Relaxed structures from a DFT study of interstitial N at the perfect basal screw dislocation in GaN (P63mc)

They can include metastable forms and reference structures, such as a clean host or a free molecule. Learned potentials proposed many of the starting structures, and made any amorphous part.

The defect in the dipole's cell (Ga288N289, charge -1), relaxed in r2SCAN:
577
Lattice="16.6421 -15.5336 1.5917 16.5744 15.5336 -1.592 0 0 12.7345" pbc="T T T"
Ga 10.362 8.078 -0.577
Ga 21.434 8.065 -0.605
N 21.417 4.875 -0.49
N 12.204 7.448 -0.45
N 21.437 10.026 -0.544
Ga 12.216 5.498 -0.399
Ga 17.732 5.507 -0.351
N 17.73 7.459 -0.44
Ga 15.892 8.091 -0.403
N 15.893 10.042 -0.395
Ga 12.2 10.673 -0.448
Ga 17.735 10.673 -0.416
N 15.89 4.869 -0.313
N 17.728 12.626 -0.336
Ga 15.888 13.264 -0.294
N 12.196 2.264 -0.167
Ga 21.24 2.928 -0.236
N 17.671 2.275 -0.111
Ga 15.861 2.918 -0.128
Ga 29.744 2.916 0.117
N 15.914 -0.317 0.178
Ga 12.237 0.319 0.193
Ga 17.745 0.334 0.185
N 3.859 2.268 0.208
N 26.003 2.287 0.169
Ga 15.928 -2.264 0.337
N 12.247 -2.909 0.389
N 17.763 -2.903 0.404
N 10.425 -0.321 0.375
N 21.444 -0.307 0.394
Ga 10.411 -2.266 0.513
Ga 26.081 5.54 0.458
N 10.41 -5.482 0.594
N 21.471 -5.49 0.588
Ga 21.469 -2.242 0.573
Ga 7.609 2.9 0.58
Ga 24.222 3.039 0.601
N 7.612 4.848 0.643
N 24.249 4.955 0.705
Ga 24.202 8.08 0.738
Ga 23.308 -4.847 0.798
Ga 6.699 -4.857 0.868
N 6.687 -2.9 0.927
N 23.291 -2.904 0.891
Ga 23.208 0.496 0.858
N 27.008 -5.507 1.018
Ga 9.442 5.485 0.995
N 9.43 7.435 0.999
N 20.494 7.466 1.016
Ga 4.851 -2.28 1.147
Ga 20.489 5.518 1.11
Ga 13.129 8.089 1.147
Ga 18.655 8.092 1.142
N 13.13 10.038 1.145
Ga 20.503 10.668 1.068
N 28.84 -2.911 1.242
Ga 26.999 -2.261 1.151
N 13.139 4.861 1.216
N 18.647 4.88 1.249
N 14.969 7.457 1.193
N 18.659 10.044 1.166
Ga 14.969 10.677 1.2
N 27.002 -0.31 1.301
Ga 6.641 0.345 1.304
N 9.389 2.247 1.26
Ga 14.975 5.507 1.268
N 14.965 12.627 1.285
Ga 18.654 13.26 1.262
N 4.836 -0.327 1.377
Ga 28.827 0.322 1.426
N 20.361 2.266 1.405
Ga 13.121 2.914 1.418
N 32.53 -0.319 1.452
Ga 1.144 0.324 1.471
N 14.945 2.274 1.486
Ga 18.58 2.928 1.462
N 15.005 -13.262 1.687
Ga 18.681 -12.614 1.741
Ga 14.992 0.327 1.747
N 28.819 2.273 1.691
N 13.167 -0.318 1.803
N 18.665 -0.317 1.823
Ga 4.793 2.922 1.843
Ga 26.989 2.926 1.765
N 13.187 -10.667 1.902
N 18.701 -10.663 1.908
Ga 15.019 -10.027 1.882
N 15.006 -2.904 1.94
Ga 20.487 0.348 1.908
Ga 20.536 -10.02 2.018
N 15.013 -8.077 1.979
Ga 13.173 -7.438 2.012
Ga 18.699 -7.432 2.033
N 13.173 -5.49 2.048
N 18.702 -5.483 2.046
Ga 15.012 -4.852 2.001
Ga 13.17 -2.266 1.959
Ga 18.692 -2.262 1.993
Ga 9.443 0.317 1.959
N 6.585 2.233 2.035
N 27.006 4.877 2.013
N 20.535 -8.074 2.144
N 9.484 -8.048 2.132
N 9.463 -2.899 2.141
N 23.2 2.351 2.144
Ga 9.472 -4.851 2.2
Ga 20.543 -4.836 2.163
N 20.53 -2.887 2.16
Ga 6.662 5.487 2.226
Ga 23.27 5.529 2.338
Ga 24.235 -7.45 2.373
N 7.636 -5.494 2.43
N 24.241 -5.5 2.396
N 23.267 7.479 2.354
Ga 7.637 -2.261 2.511
Ga 24.232 -2.202 2.502
Ga 26.074 -4.852 2.597
N 24.233 -0.256 2.57
N 10.385 4.847 2.624
Ga 10.362 8.081 2.603
Ga 21.427 8.091 2.593
N 21.433 10.045 2.644
N 3.918 -2.91 2.737
N 26.066 -2.905 2.709
N 7.684 -0.319 2.741
N 21.44 4.897 2.689
N 12.204 7.45 2.733
N 17.731 7.463 2.747
Ga 12.202 10.673 2.734
Ga 21.45 2.933 2.826
Ga 12.216 5.5 2.786
Ga 17.734 5.513 2.842
Ga 15.893 8.093 2.783
N 15.894 10.043 2.788
Ga 17.735 10.676 2.771
N 17.729 12.628 2.849
Ga 29.766 -2.268 2.852
Ga 26.044 0.341 2.905
Ga 10.372 2.905 2.853
N 15.895 4.871 2.873
Ga 15.889 13.264 2.889
N 2.074 -0.322 3.036
N 29.771 -0.318 3
Ga 3.898 0.333 3.02
N 12.195 2.265 3.021
Ga 31.601 0.322 3.059
N 17.68 2.277 3.083
Ga 15.867 2.921 3.064
N 17.761 -13.263 3.306
Ga 15.931 -12.618 3.293
N 26.062 2.287 3.347
Ga 29.756 2.918 3.292
N 15.915 -0.316 3.363
Ga 12.236 0.32 3.379
Ga 17.742 0.337 3.375
N 3.86 2.268 3.391
N 15.944 -10.667 3.461
Ga 12.263 -10.022 3.513
Ga 17.778 -10.022 3.504
Ga 15.928 -2.263 3.521
N 21.464 -10.662 3.609
N 12.249 -8.07 3.606
N 17.774 -8.073 3.612
Ga 15.936 -7.437 3.574
N 15.936 -5.488 3.595
Ga 12.249 -4.852 3.645
Ga 17.775 -4.847 3.628
N 12.246 -2.906 3.573
N 17.765 -2.899 3.587
N 10.424 -0.32 3.56
N 21.495 -0.288 3.588
Ga 24.241 2.971 3.622
Ga 26.078 5.531 3.64
Ga 10.41 -7.422 3.719
Ga 10.411 -2.264 3.696
Ga 21.468 -7.433 3.754
N 10.409 -5.475 3.78
N 21.476 -5.482 3.767
Ga 21.478 -2.236 3.756
Ga 7.607 2.9 3.763
N 7.611 4.848 3.825
N 23.3 -8.097 3.936
N 24.253 4.911 3.868
Ga 24.21 8.101 3.932
Ga 23.315 -4.835 3.973
Ga 6.7 -4.853 4.051
N 6.688 -2.896 4.111
N 23.307 -2.885 4.065
N 27.008 -5.503 4.194
Ga 23.288 0.381 4.201
Ga 9.441 5.485 4.177
N 9.43 7.435 4.18
N 20.498 7.453 4.204
Ga 4.851 -2.279 4.331
Ga 27.003 -2.263 4.328
Ga 20.508 5.494 4.299
Ga 13.131 8.087 4.331
Ga 18.662 8.087 4.331
N 13.132 10.036 4.328
Ga 20.502 10.673 4.258
N 28.844 -2.912 4.424
N 9.387 2.247 4.444
N 13.143 4.861 4.4
N 18.665 4.876 4.432
N 14.971 7.456 4.378
N 18.661 10.041 4.351
Ga 14.971 10.675 4.385
Ga 18.653 13.261 4.449
N 27.017 -0.316 4.479
Ga 6.64 0.345 4.488
N 20.449 2.268 4.522
Ga 14.98 5.505 4.456
N 14.968 12.625 4.469
N 4.834 -0.327 4.561
N 32.531 -0.319 4.634
Ga 28.842 0.322 4.606
Ga 13.128 2.914 4.604
Ga 18.649 2.922 4.626
Ga 1.145 0.324 4.654
N 14.955 2.275 4.674
N 15.013 -13.262 4.866
Ga 18.682 -12.614 4.922
Ga 14.994 0.328 4.933
N 28.849 2.271 4.868
Ga 27.024 2.926 4.929
N 13.168 -0.318 4.987
N 18.682 -0.315 5.001
Ga 4.792 2.922 5.027
N 13.191 -10.666 5.081
N 18.701 -10.663 5.09
Ga 15.023 -10.026 5.063
N 15.006 -2.904 5.123
Ga 13.17 -2.265 5.143
Ga 9.442 0.317 5.144
Ga 20.504 0.355 5.08
N 23.241 2.266 5.139
Ga 20.536 -10.021 5.199
N 15.015 -8.076 5.161
Ga 13.176 -7.436 5.195
Ga 18.699 -7.433 5.215
N 13.174 -5.488 5.232
N 18.703 -5.485 5.228
Ga 15.013 -4.852 5.184
Ga 18.698 -2.262 5.175
N 6.583 2.234 5.218
N 27.018 4.875 5.19
N 9.482 -8.052 5.317
N 20.535 -8.076 5.322
Ga 20.544 -4.84 5.342
N 9.464 -2.895 5.326
N 20.535 -2.89 5.335
Ga 9.476 -4.844 5.387
Ga 6.662 5.484 5.409
Ga 23.292 5.513 5.503
N 23.274 7.466 5.533
Ga 24.235 -7.453 5.552
N 7.639 -5.48 5.619
N 24.243 -5.502 5.573
Ga 7.637 -2.26 5.696
Ga 24.25 -2.254 5.699
Ga 26.081 -4.865 5.78
N 24.277 -0.317 5.798
N 10.384 4.847 5.807
Ga 10.364 8.073 5.786
Ga 21.433 8.078 5.779
N 21.435 10.036 5.828
N 3.917 -2.906 5.924
N 26.084 -2.921 5.893
N 7.683 -0.318 5.926
N 21.473 4.854 5.873
N 12.205 7.446 5.916
N 17.735 7.453 5.931
Ga 12.206 10.668 5.918
Ga 29.77 -2.271 6.035
Ga 10.371 2.904 6.035
Ga 21.501 2.886 6.009
Ga 12.217 5.498 5.969
Ga 17.75 5.5 6.028
Ga 15.898 8.089 5.968
N 15.895 10.04 5.973
Ga 17.737 10.671 5.957
N 17.729 12.625 6.034
Ga 26.086 0.32 6.09
N 15.907 4.867 6.057
Ga 15.889 13.262 6.075
N 2.072 -0.321 6.222
N 29.778 -0.322 6.184
Ga 3.897 0.333 6.205
Ga 31.606 0.321 6.244
N 12.194 2.263 6.201
Ga 15.901 2.916 6.243
N 17.729 2.277 6.256
N 17.764 -13.263 6.489
Ga 15.935 -12.618 6.476
N 15.924 -0.315 6.543
N 26.114 2.264 6.494
Ga 29.77 2.916 6.475
N 15.945 -10.668 6.644
Ga 12.236 0.32 6.562
Ga 17.755 0.336 6.556
N 3.858 2.268 6.576
Ga 12.27 -10.021 6.694
Ga 17.778 -10.024 6.687
Ga 15.932 -2.263 6.702
N 10.424 -0.32 6.744
Ga 24.294 2.929 6.657
N 21.463 -10.662 6.793
N 12.253 -8.069 6.789
N 17.775 -8.076 6.794
Ga 15.936 -7.438 6.758
N 15.935 -5.49 6.778
Ga 12.25 -4.854 6.829
Ga 17.775 -4.851 6.81
N 12.247 -2.908 6.757
N 17.765 -2.903 6.765
N 21.514 -0.306 6.758
Ga 26.086 5.518 6.817
Ga 10.413 -7.428 6.902
Ga 21.465 -7.446 6.935
N 21.471 -5.499 6.945
Ga 10.412 -2.264 6.882
Ga 21.48 -2.252 6.934
Ga 7.606 2.9 6.946
N 10.41 -5.479 6.964
N 7.611 4.847 7.009
N 24.271 4.871 7.019
N 23.302 -8.099 7.118
Ga 24.213 8.085 7.117
Ga 6.699 -4.853 7.24
Ga 23.31 -4.865 7.154
N 23.301 -2.925 7.242
N 6.687 -2.896 7.296
N 27.013 -5.513 7.378
Ga 23.317 0.354 7.39
Ga 9.442 5.482 7.362
N 9.431 7.432 7.365
N 20.507 7.422 7.385
Ga 20.504 10.668 7.441
Ga 4.851 -2.278 7.517
Ga 27.013 -2.279 7.516
Ga 20.535 5.448 7.491
Ga 13.13 8.085 7.514
Ga 18.672 8.073 7.512
N 13.131 10.034 7.514
N 18.665 10.031 7.535
N 28.853 -2.918 7.608
N 9.387 2.247 7.627
N 13.142 4.859 7.581
N 18.679 4.861 7.619
Ga 14.979 5.502 7.633
N 14.97 7.453 7.559
Ga 14.97 10.674 7.569
Ga 18.654 13.26 7.632
N 4.834 -0.326 7.746
N 27.035 -0.333 7.668
Ga 6.64 0.344 7.672
N 14.966 12.624 7.654
N 32.529 -0.32 7.822
Ga 1.143 0.324 7.841
Ga 28.854 0.316 7.793
N 14.955 2.27 7.84
N 20.506 2.252 7.758
Ga 13.13 2.912 7.78
Ga 18.692 2.905 7.822
N 28.864 2.265 8.048
N 15.024 -13.264 8.05
Ga 18.679 -12.615 8.109
Ga 14.997 0.325 8.113
N 23.322 2.224 8.126
Ga 27.044 2.913 8.097
Ga 15.024 -10.027 8.248
N 13.17 -0.319 8.169
N 18.681 -0.325 8.178
Ga 4.792 2.921 8.211
N 13.193 -10.667 8.265
N 18.699 -10.665 8.275
N 15.016 -8.077 8.345
N 15.008 -2.905 8.305
Ga 13.172 -2.267 8.327
Ga 9.442 0.317 8.327
Ga 20.508 0.332 8.252
Ga 20.535 -10.024 8.385
Ga 13.177 -7.439 8.38
Ga 18.696 -7.44 8.399
N 13.175 -5.49 8.416
N 18.697 -5.493 8.411
Ga 15.014 -4.853 8.368
Ga 18.696 -2.271 8.354
N 6.584 2.233 8.403
N 27.017 4.862 8.374
N 9.485 -8.063 8.5
N 20.534 -8.079 8.508
Ga 20.539 -4.86 8.52
N 9.464 -2.899 8.51
N 20.525 -2.919 8.502
Ga 9.475 -4.851 8.571
Ga 6.661 5.484 8.594
Ga 24.235 -7.459 8.739
Ga 23.295 5.467 8.677
N 23.28 7.432 8.713
N 7.639 -5.492 8.803
N 24.243 -5.51 8.762
Ga 7.638 -2.261 8.881
Ga 24.256 -2.32 8.866
N 24.304 -0.4 8.934
Ga 26.087 -4.883 8.966
N 10.384 4.846 8.991
Ga 10.364 8.071 8.974
Ga 21.439 8.065 8.953
N 21.439 10.026 9.008
N 3.917 -2.911 9.108
N 26.095 -2.943 9.078
N 7.684 -0.319 9.11
N 21.488 4.805 9.073
N 12.206 7.445 9.1
N 17.731 7.451 9.109
Ga 15.895 8.088 9.148
Ga 12.203 10.668 9.104
Ga 17.737 10.669 9.137
Ga 29.767 -2.273 9.224
Ga 10.373 2.904 9.217
N 15.897 4.865 9.235
Ga 12.217 5.496 9.151
Ga 17.739 5.498 9.198
N 15.895 10.039 9.156
N 17.728 12.623 9.216
Ga 26.092 0.291 9.272
Ga 21.58 2.798 9.329
Ga 15.889 13.262 9.258
N 2.073 -0.323 9.406
N 29.771 -0.323 9.38
Ga 3.897 0.333 9.389
Ga 31.6 0.32 9.433
N 12.197 2.263 9.381
N 17.695 2.265 9.415
Ga 15.881 2.914 9.413
N 17.76 -13.263 9.677
Ga 15.929 -12.62 9.667
N 15.92 -0.319 9.725
Ga 12.238 0.319 9.744
Ga 17.753 0.328 9.734
N 26.152 2.235 9.665
Ga 24.359 2.883 9.687
Ga 29.747 2.911 9.675
N 15.943 -10.67 9.831
N 3.858 2.268 9.76
Ga 12.268 -10.026 9.879
Ga 17.776 -10.026 9.873
Ga 15.935 -7.44 9.943
N 12.247 -2.91 9.94
N 17.767 -2.907 9.949
Ga 15.932 -2.266 9.886
N 21.447 -0.374 9.929
N 10.425 -0.321 9.926
N 21.463 -10.663 9.978
N 12.253 -8.074 9.973
N 17.774 -8.078 9.98
N 15.935 -5.491 9.963
Ga 12.249 -4.857 10.013
Ga 17.775 -4.853 9.994
Ga 26.076 5.503 10.005
Ga 10.411 -7.436 10.087
Ga 21.464 -7.445 10.121
N 10.41 -5.486 10.148
N 21.466 -5.496 10.134
Ga 10.412 -2.266 10.064
Ga 21.447 -2.298 10.113
Ga 7.608 2.9 10.13
N 7.611 4.847 10.194
N 24.27 4.806 10.205
N 23.3 -8.1 10.305
Ga 23.308 -4.867 10.346
Ga 24.208 8.074 10.296
Ga 6.7 -4.858 10.422
N 23.293 -2.924 10.431
N 6.688 -2.9 10.48
Ga 23.282 0.165 10.457
Ga 9.442 5.483 10.546
N 27.011 -5.517 10.569
Ga 20.504 5.467 10.639
N 9.43 7.432 10.551
N 20.497 7.433 10.556
Ga 20.504 10.663 10.62
Ga 4.852 -2.28 10.7
Ga 27.003 -2.279 10.709
N 14.969 7.454 10.742
Ga 13.129 8.086 10.698
Ga 18.663 8.078 10.69
N 13.13 10.036 10.698
N 18.663 10.034 10.717
N 28.845 -2.918 10.795
N 23.091 2.038 10.778
N 9.389 2.246 10.81
N 13.14 4.859 10.765
N 18.649 4.869 10.795
Ga 14.976 5.503 10.815
Ga 14.968 10.675 10.752
N 14.964 12.625 10.837
Ga 18.655 13.259 10.814
N 4.835 -0.328 10.929
N 27.012 -0.33 10.872
Ga 6.641 0.344 10.856
N 20.36 2.24 10.943
N 32.53 -0.321 11.007
Ga 1.143 0.323 11.024
Ga 28.83 0.32 10.986
N 14.951 2.271 11.024
Ga 13.126 2.912 10.964
Ga 18.596 2.914 10.99
N 15.009 -13.264 11.242
Ga 18.68 -12.615 11.293
Ga 14.996 0.325 11.295
N 28.813 2.271 11.252
Ga 26.97 2.917 11.328
Ga 15.02 -10.03 11.434
N 13.169 -0.319 11.352
N 18.662 -0.329 11.367
Ga 20.492 0.34 11.435
Ga 4.793 2.922 11.395
N 13.187 -10.671 11.454
N 18.7 -10.665 11.46
N 15.014 -8.079 11.53
N 15.008 -2.906 11.489
Ga 13.171 -2.267 11.51
Ga 18.69 -2.268 11.543
Ga 9.443 0.316 11.51
Ga 20.535 -10.023 11.57
Ga 13.175 -7.44 11.564
Ga 18.697 -7.437 11.584
N 13.175 -5.492 11.6
N 18.697 -5.49 11.597
Ga 15.013 -4.854 11.552
N 6.585 2.233 11.586
N 27.004 4.867 11.57
N 9.481 -8.076 11.684
N 20.534 -8.077 11.695
Ga 20.539 -4.853 11.716
N 9.463 -2.901 11.692
N 20.523 -2.909 11.712
Ga 9.473 -4.852 11.752
Ga 6.662 5.485 11.778
Ga 24.234 -7.456 11.925
Ga 23.271 5.445 11.854
N 23.271 7.423 11.889
N 7.639 -5.5 11.984
N 24.24 -5.507 11.951
Ga 7.638 -2.261 12.063
Ga 24.239 -2.277 12.069
N 24.244 -0.354 12.12
Ga 26.079 -4.873 12.151
N 22.966 2.194 12.216
N 10.384 4.847 12.176
N 3.918 -2.914 12.289
N 26.076 -2.931 12.266
N 7.685 -0.319 12.292
Ga 29.765 -2.27 12.406
Ga 10.373 2.904 12.402
Ga 26.026 0.326 12.463
N 2.075 -0.323 12.588
N 29.769 -0.32 12.56
Ga 3.898 0.333 12.571
Ga 31.598 0.322 12.614
Ga 15.929 -12.619 12.85
N 17.759 -13.263 12.86
N 15.943 -10.668 13.014
Ga 12.26 -10.028 13.064
Ga 17.776 -10.024 13.057
Ga 15.935 -7.439 13.126
N 15.935 -5.49 13.147
N 21.464 -10.662 13.162
N 12.249 -8.075 13.157
N 17.774 -8.075 13.165
Ga 12.249 -4.855 13.196
Ga 17.774 -4.85 13.18
Ga 10.41 -7.43 13.265
Ga 21.466 -7.439 13.307
N 23.3 -8.098 13.49
